Task: estimate the r2SCAN meta-GGA result for the 193Ir Mössbauer spectrum of Fe6 Ir1 Rh5 (space group No. 71).
Answer: isomer shift against Ir metal (Ir) 0.15 mm/s

Q: What does r2SCAN meta-GGA give for Al1 Ge4 Ni2 Y4 (space group No. 12)?
A: The mean Bader charge (Y) is 1.60 e, the mean Bader charge (Ni) is -0.60 e, the mean Bader charge (Al) is -0.03 e and the mean Bader charge (Ge) is -1.29 e.

Task: estimate the r2SCAN+rVV10 shifted to the HSE06 gap result for As2 Cs1 Rb1 Sr2 (space group No. 99).
Answer: refractive index at long wavelengths 2.39, electronic permittivity 5.72, refractive index at 589 nm 2.85, birefringence at long wavelengths 0.007, birefringence at 589 nm 0.001 and onset of direct absorption at 1 per μm 2.20 eV

Q: What does r2SCAN+U give for Mn1 O6 V1 W1 (space group No. 2)?
A: The bulk over shear modulus is 1.93, the longitudinal sound speed is 5.75 km/s, the transverse sound speed is 3.18 km/s, the mean sound speed is 3.54 km/s, the Debye temperature is 471 K and the minimum lattice thermal conductivity is 1.3 W/(m K).

Q: What does r2SCAN+rVV10 give for Cs1 Pb1 Se4 V1 (space group No. 11)?
A: The energy above hull is 9 meV/atom, the cohesive energy is 3.74 eV/atom, the density is 5.25 g/cm³ and the formation energy with spin-orbit coupling is -0.900 eV/atom.

Task: estimate the r2SCAN meta-GGA result for Ir1 Nb3 Rh2 (space group No. 123).
Answer: reflectance (450 nm) 62 %, reflectance (550 nm) 61 %, reflectance (633 nm) 58 % and reflectance (650 nm) 57 %

Q: What does r2SCAN+U shifted to the HSE06 gap give for F7 Ni2 Rb2 Tl1 (space group No. 139)?
A: The onset of direct absorption at 1 per μm is 5.04 eV, the computed onset above band gap is 0.00 eV, the onset of direct absorption at 10 per μm is 6.31 eV, the direct absorption at 589 nm is 0.00 per μm and the efficiency of an ideal solar cell 0.5 μm thick by direct absorption is 0.0 %.

Task: estimate the r2SCAN meta-GGA result for Co8 Mn1 S8 (space group No. 225).
Answer: magnetisation 0.093 T and spin polarisation at Fermi level -17 %

Task: estimate the r2SCAN meta-GGA result for Mo1 Pt1 Rh1 (space group No. 44).
Answer: nearest neighbours (Mo–Rh) 2.71 Å and nearest neighbours (Rh–Pt) 2.72 Å

Q: What does r2SCAN meta-GGA give for Hf6 In1 Zr1 (space group No. 38)?
A: The wavelength (dip in reflectance) is 670 nm and the reflectance (dip in reflectance) is 56 %.

Q: What does r2SCAN meta-GGA give for Ti3Nb2Ga (space group P-3m1)?
A: The plasma frequency is 2.22 eV, the rms Fermi velocity is 2.34 ×10⁵ m/s, the resistivity times mean free path is 24.3 ×10⁻¹⁶ Ω m², the lowest plasma frequency is 2.19 eV, the highest plasma frequency is 2.27 eV and the resistivity times mean free path along best axis is 23.6 ×10⁻¹⁶ Ω m².

Task: estimate the r2SCAN meta-GGA result for NpOS (space group P4/nmm).
Answer: states at Fermi level with spin-orbit coupling 0.05 per eV per atom

Q: What does r2SCAN+U give for Pb2MgPuO6 (space group P21/c)?
A: The mean Bader basin volume (Pb) is 20.5 Å³, the mean Bader basin volume (Mg) is 4.8 Å³, the mean Bader basin volume (Pu) is 13.5 Å³ and the mean Bader basin volume (O) is 13.6 Å³.

Task: estimate the r2SCAN meta-GGA result for Nb2V5W2 (space group P-1).
Answer: states at the Fermi level 1.03 per eV per atom

Task: estimate the r2SCAN meta-GGA result for Rb2Pt(H2O2)(CN)4 (space group No. 15).
Answer: mean Bader charge (Rb) 0.90 e, mean Bader charge (Pt) 0.65 e, mean Bader charge (C) 0.87 e, mean Bader charge (O) -0.65 e, mean Bader charge (N) -1.47 e and mean Bader charge (H) 0.62 e

Task: estimate the r2SCAN meta-GGA result for As3 Ca2 Rh7 Sc1 (space group No. 119).
Answer: field gradient Vzz (Ca) -0.53 ×10²¹ V/m², field gradient's asymmetry (Ca) 0.04, quadrupole coupling size (Ca) 0.527 MHz and highest NQR line (Ca) 0.113 MHz